interstitial O near the interface of SiO2 on 4H-SiC(11-20), 3.5 Å into the amorphous SiO2 from interface 1, bonded to 1 O + 1 Si at charge +1, bonded to 2 Si at charge -2, Fermi level at the VBM of 4H-SiC, against O2 molecules
functional: r²SCAN
remark: one site in one model; not converged with the cell's size; not checked against measurements
defect formation energy E<sub>f</sub> for q = +1: 2.99 eV
defect formation energy E<sub>f</sub> for q = 0: 1.48 eV

substitutional Cl on the O site in amorphous Ga-Zn-O (Ga:Zn = 5:1), O site, d(Ga–O) = 1.86, 1.86, 1.95 Å in the defect-free cell, E<sub>F</sub> = E<sub>CBM</sub>, chemical potentials from ½Cl<sub>2</sub> and ½O<sub>2</sub>
functional: HSE
remark: a learned potential made the glass; not checked against measurements; one site in one model; the ion has left its site, so it's more like an interstitial near a neutral vacancy
E^f (q = -1): 2.00 eV

HCOO adsorbate on Ru(0001) with an existing adlayer of 1.9 C5H4Me per nm², 1.59 nm² surface supercell
functional: optB88-vdW//rev-vdW-DF2
remark: the same calculation in rev-vdW-DF2 missed its lab check on clean surfaces
formation energy relative to H<sub>2</sub>O(g), CH<sub>4</sub>(g) and H<sub>2</sub>(g): 0.27 eV

Cl interstitial in amorphous InGaZnO<sub>4</sub>, at a site where it rests at charge -1 as a chloride ion, with Cl bonded to Zn at 2.39 Å, Ga at 2.57 Å, In at 2.57 Å, Fermi level at the conduction band minimum, against ½Cl2
functional: HSE06 (relaxed in HSE06)
remark: a learned potential made the glass; not checked against measurements; one site in one model
E^f (q = -1): 0.20 eV

adsorbed Rh(cyclo[CH<sub>2</sub>CH<sub>2</sub>CHCHCH<sub>2</sub>CHCHCH])(EtCp) on the Rh(100) slab
functional: optB88-vdW//rev-vdW-DF2
remark: the same calculation in rev-vdW-DF2 missed its lab check; a bond is so stretched that an adsorbate may be little more than its pieces
ΔE<sub>f</sub> (vs. Rh(s), CH<sub>4</sub>(g), H<sub>2</sub>(g)): 11.72 eV

CHCHCC(O)CH<sub>2</sub>CH<sub>2</sub>CC* on Ir(100)
functional: rev-vdW-DF2
remark: this method missed its lab check
formation energy relative to CH<sub>4</sub>(g), H<sub>2</sub>O(g) and H<sub>2</sub>(g): 6.41 eV

CCHCC adsorbed on the Al/Cu-terminated (101) surface of θ-CuAl<sub>2</sub>
functional: rev-vdW-DF2
remark: this method missed its lab check
reaction energy of formation from gaseous CH<sub>4</sub> and gaseous H<sub>2</sub>: 7.14 eV

adsorbed Al(CH<sub>3</sub>)<sub>2</sub> on CoAl(110) (mixed Al/Co termination, CH<sub>3</sub> precoverage 6.6 nm⁻²), 0.91 nm² surface supercell
functional: optB88-vdW//rev-vdW-DF2
remark: the same calculation in rev-vdW-DF2 missed its lab check on clean surfaces; the layer rearranges into a higher form than its reference, and a lower one may exist; an adsorbed state may be short-lived
ΔE<sub>f</sub> (vs. Al(s), CH<sub>4</sub>(g), H<sub>2</sub>(g)): 0.43 eV
adsorption energy difference from the bare surface (positive if weaker): 0.64 eV

interstitial H near the interface of nitrided SiO2 on Si(110), 5.1 Å deep into amorphous SiO<sub>2</sub> (interface 2), Q = +1 bonded to 1 O, Q = -1 bonded to 1 Si, Fermi level at the Si valence band maximum, with respect to H<sub>2</sub> molecules
functional: HSE
remark: one site in one model; not checked against measurements
defect formation energy E<sub>f</sub> for q = 0: 2.30 eV

Sn_In near the a-Al<sub>2</sub>O<sub>3</sub>/a-In<sub>3</sub>GaZn<sub>2</sub>O<sub>8</sub> interface, 2.4 Å into the amorphous In3GaZn2O8 from interface 1, at a site bonded to 5 O, Fermi level at the VBM of amorphous In3GaZn2O8, against grey Sn and tetragonal In
functional: HISS
remark: one site in one model; a hybrid's energy for a metal is a doubtful reference; not checked against measurements
defect formation energy E<sub>f</sub> for q = +1: -2.67 eV

CH<sub>3</sub>O/Mo(110) with 2.3 acac nm⁻² preadsorbed, 1.75 nm² cell, acac: acetylacetonate
functional: RPBE//rev-vdW-DF2
remark: the same calculation in rev-vdW-DF2 missed its lab check on clean surfaces; the layer has a lower arrangement that the search missed
formation energy relative to CH<sub>4</sub>(g), H<sub>2</sub>O(g) and H<sub>2</sub>(g): 0.75 eV

SiH3SiH2 adsorbed on Ru/Si-terminated CsCl-type RuSi(110) precovered with 3.1 PF3 per nm², 0.97 nm² surface supercell
functional: r²SCAN+rVV10//rev-vdW-DF2
remark: the same calculation in rev-vdW-DF2 missed its lab check on clean surfaces; an adsorbate has partly split
reaction energy of formation from gaseous SiH<sub>4</sub> and gaseous H<sub>2</sub>: -2.18 eV

CNH<sub>2</sub>* on Pt(111)
functional: RPBE//rev-vdW-DF2
remark: the same calculation in rev-vdW-DF2 missed its lab check
formation energy relative to CH<sub>4</sub>(g), NH<sub>3</sub>(g) and H<sub>2</sub>(g): 1.27 eV

interstitial H near the SiO<sub>2</sub>/Al<sub>0.25</sub>Ga<sub>0.75</sub>N interfaces on both polar faces, 0.0 Å into the amorphous SiO2 from interface 2, the N face, (000-1), of Al0.25Ga0.75N against SiO2, bonded to 1 O at charge +1, bonded to 1 N at charge -1, Fermi level at the VBM of Al0.25Ga0.75N, against H2 molecules
functional: HISS
remark: one site in one model; its depth differs with its charge; not checked against measurements
defect formation energy E<sub>f</sub> for q = +1: -2.87 eV

CHCHCHCHCHCCHCH adsorbed on Al/Cu-terminated η2-CuAl(001) (axes b < c < a)
functional: rev-vdW-DF2
remark: this method missed its lab check
reaction energy of formation from gaseous CH<sub>4</sub> and gaseous H<sub>2</sub>: 9.08 eV

CH<sub>3</sub>C(C)CH<sub>2</sub> adsorbate on D0₂₃-type ZrAl<sub>3</sub>(110), Al termination
functional: rev-vdW-DF2
remark: this method missed its lab check
reaction energy of formation from gaseous CH<sub>4</sub> and gaseous H<sub>2</sub>: 3.76 eV

H interstitial near the interface between HfO<sub>2</sub>/SiO<sub>2</sub> and Si<sub>0.75</sub>Ge<sub>0.25</sub>(001) strained to Si, 1.4 Å into the amorphous SiO2 from interface 1, the upper (001) face of Si0.75Ge0.25 against SiO2, bonded to 2 Si at charge +1, bonded to 1 Si at charge -1, Fermi level at the VBM of Si0.75Ge0.25, against H2 molecules
functional: HSE
remark: one site in one model; its depth differs with its charge; not checked against measurements
defect formation energy E<sub>f</sub> for q = +1: 0.76 eV